Simulation summary

Mg₂NSb(0001) surface [P6₃/mmc]
functional: RPBE
Ead of H using RPBE: -0.33 eV